First-principles data

Si(100)-(2×1) slab with one NH2 at the same end of every dimer in a row and one H at the opposite end, surface N atom (bonded to 3 H and Si; donating an H bond to Cl, donating an H bond to N; level with the adsorbate-free surface's top heavy atom) beside reacted HCl (split into Cl (with no bond to the surface) and H (on N)), coverage 0.85 per nm² by r²SCAN ΔSCF on r²SCAN+rVV10 geometries (remark: other products may be lower) => core-level N 1s binding energy (from the vacuum level of the adsorbate-free surface, calibrated to one measured line) 404.77 eV
bare Ru(0001), N atom (in C2H6N; bonded to 2 C, and to 2 Ru of the surface) of the adsorbed product of the step Hf(NMe2)4 → Hf(NMe2)3* + NMe2*, coverage 0.99 per nm² by r²SCAN ΔSCF on r²SCAN+rVV10 geometries (remark: its lab check passed, but had no case like this; the product may have lower forms) => core-level N 1s binding energy (from the Fermi level, calibrated to one measured line) 398.44 eV
hydroxylated (-111) surface of monoclinic ZrO2 with 4.5 bridging OH groups per nm², N atom (in C2H7NOZr; bonded to 2 C and Zr, and to Zr of the surface) of the adsorbed product of the step (O)2Zr(NMe2)2* + H2O → (O)2Zr(NMe2)(OH)* + HNMe2 (earlier: Zr(NMe2)4 binds at O-H and loses NMe2 as HNMe2, then the grafted group loses NMe2 as HNMe2 to another O-H), coverage 0.75 per nm² by r²SCAN ΔSCF on r²SCAN+rVV10 geometries (remark: its lab check passed, but had no case like this; the product may have lower forms) => core-level N 1s binding energy (from the vacuum level of the adsorbate-free surface, calibrated to one measured line) 402.18 eV
β-Si3N4(0001) with 6.0 OH and 6.0 NH per nm², N atom (in C6H18HfN3; bonded to 2 C and Hf; one of 3 alike) of the adsorbed product of the step O-H* + Hf(NMe2)4 → O-Hf(NMe2)3* + HNMe2, coverage 0.67 per nm² by HSE06 ΔSCF on r²SCAN+rVV10 geometries (remark: its lab check passed, but had no case like this; the surface is metastable, as it has a lower form; the product may have lower forms) => core-level N 1s binding energy (from the vacuum level of the adsorbate-free surface, calibrated to one measured line) 403.33 eV, core-level N 1s binding-energy shift (relative to the substrate's own line) 0.43 eV
p(2×1)-O/Mo(110) (0.5 ML, threefold hollow), N atom (in C6H18N3Ti; bonded to 2 C and Ti; one of 2 alike) of the adsorbed product of the step Ti(NMe2)4 → Ti(NMe2)3* + NMe2*, coverage 0.89 per nm² by RPBE ΔSCF on r²SCAN+rVV10 geometries (remark: its lab check passed, but had no case like this; the product may have lower forms) => core-level N 1s binding energy (from the Fermi level, calibrated to one measured line) 397.82 eV
α-cristobalite SiO2(101) with 4.9 single silanols per nm², N atom (in C6H20HfN3O3Zr; bonded to 2 C and Hf; accepting an H bond from O; one of 3 alike) of the adsorbed product of the step Zr-O-H* + Hf(NMe2)4 → Zr-O-Hf(NMe2)3* + HNMe2 (earlier: ZrCl4 binds at O-H and loses Cl as HCl, then H2O replaces the grafted group's Cl with OH, releasing HCl (three times)), coverage 0.61 per nm² by PBEsol ΔSCF on r²SCAN+rVV10 geometries (remark: its lab check passed, but had no case like this; the product may have lower forms) => core-level N 1s binding energy (from the vacuum level of the adsorbate-free surface, calibrated to one measured line) 403.16 eV
m-phase HfO2(010) film between TiN(001) contacts with 3.7 added oxygen atoms per square nanometer, N atom (bonded to 6 Ti at 2.09 to 2.12 Å; 4.3 Å into the electrode from the electrode's outer plane) in a stack by PBEsol ΔSCF on r²SCAN geometries (remark: atoms' shifts narrowly missed their lab check; one small model of the interface) => core-level N 1s binding energy (from the Fermi level, calibrated to one measured line) 397.37 eV, core-level N 1s binding-energy shift (relative to the mean line inside the electrode) 0.00 eV, initial-state part of the N 1s shift (relative to the mean line inside the electrode) 0.00 eV, final-state (screening) part of the N 1s shift (relative to the mean line inside the electrode) 0.00 eV
fully oxygen-covered TiN(111), with the O adatoms extending the N sublattice and a third of them carrying H, N atom (in C5H9N2, which has no bond to the surface; bonded to 3 C; one of 2 alike) of reacted 1,3-dimethylimidazol-2-ylidene (turned into C5H9N2 (with H from the slab, with no bond to the surface)), coverage 1.08 per nm² by RPBE ΔSCF on r²SCAN+rVV10 geometries (remark: its lab check passed, but had no case like this; an idealized termination; other products may be lower; the hole is probably overscreened in this small cell; a charge-transfer final state, so the main line may lie higher) => core-level N 1s binding energy (from the Fermi level, calibrated to one measured line) 401.81 eV, core-level N 1s binding-energy shift (relative to the substrate's own line) 4.59 eV
clean (10-10) surface of AlN, surface N atom (bonded to 3 Al, and to In of the adsorbate; level with the adsorbate-free surface's top heavy atom; one of 2 alike) beside reacted InMe3 (split into CH3In (on N) and 2 × CH3 (on Al)), coverage 1.08 per nm² by r²SCAN ΔSCF on r²SCAN+rVV10 geometries (remark: its lab check passed, but had no case like this; other products may be lower) => core-level N 1s binding energy (from the vacuum level of the adsorbate-free surface, calibrated to one measured line) 400.89 eV, core-level N 1s binding-energy shift (relative to the substrate's own line) -0.22 eV, initial-state part of the N 1s shift (relative to the substrate's own line) -0.02 eV, final-state (screening) part of the N 1s shift (relative to the substrate's own line) -0.20 eV
amorphous Al2O3 with 7.2 OH groups/nm², N atom (in C12H31N4W; bonded to H, 2 C and W; donating an H bond to O) of reacted W(NtBu)2(NMe2)2 (turned into C12H31N4W (with H from the slab, on O)), coverage 0.45 per nm² by PBEsol ΔSCF on r²SCAN+rVV10 geometries (remark: its lab check passed, but had no case like this; one small patch, and a learned potential made the glass; the surface is metastable, as it has a lower form; other products may be lower) => core-level N 1s binding energy (from the vacuum level of the adsorbate-free surface, calibrated to one measured line) 405.20 eV
clean, distorted cubic TaN(100) surface, N atom (in C3H10NSi; bonded to H and Si, and to Ta of the surface) of reacted SiMe3(NHSiMe3) (split into C3H10NSi (on Ta) and C3H9Si (on Ta)), coverage 0.65 per nm² by PBEsol ΔSCF on r²SCAN+rVV10 geometries (remark: its lab check passed, but had no case like this; the thin slab distorts; the surface is metastable, as it has a lower form; the slab is probably too thin, so it may be 0.4 eV off; other products may be lower) => core-level N 1s binding energy (from the Fermi level, calibrated to one measured line) 397.32 eV, core-level N 1s binding-energy shift (relative to the substrate's own line) -1.31 eV
a-SiO2/a-InGaZnO4 stack (model 2), added N atom (bonded to 1 H at 1.02 Å, 2 Zn at 1.91 to 1.93 Å and 1 In at 2.12 Å; 1.1 Å into the amorphous InGaZnO4 from the interface) at N on O's site with added H (charge 0; 0.6 Å into the amorphous InGaZnO4 from the interface) in a stack by PBEsol ΔSCF on HSE06 geometries (remark: atoms' shifts narrowly missed their lab check; one small model of the interface) => core-level N 1s binding energy (from the valence band maximum of amorphous InGaZnO4, calibrated to one measured line) 395.90 eV